Calculated properties

[r²SCAN on HSE06 geometries] hexagonal La2O3 [P-3m1], Co on La's site, charge 0, spin 2, about Cs symmetry, nucleus: Co with 4 O at 1.83 to 1.95 Å, part of the defect and with the most spin (remark: not checked against measurements): ⁵⁹Co nuclear quadrupole coupling constant = 115 MHz